Simulation summary

r2SCAN gives an O atom (bonded to 2 In and 2 Ga; 3.91 Å from the defect) at interstitial H (charge -1; as H on metal; nearest metals Ga at 1.6 Å, In at 2.9 Å, Zn at 2.9 Å, In at 3.1 Å and Zn at 3.1 Å) in low-density non-crystalline InGaZnO₄ (mass density 4.75 g/cm³) (remark: not checked against measurements; a learned potential made the glass; the structure isn't a minimum in HSE06; usually not the lowest form at this charge; includes a lasting rearrangement of the glass; without the cell's charged background, about 0.2 eV higher per unit of positive charge; with the core hole its sign may differ) an initial-state chemical shift of the O 1s binding energy from its mean in the defect-free film of 0.88 eV and a ΔE_B(O 1s, initial state) with respect to the same site in the defect-free cell of -0.18 eV.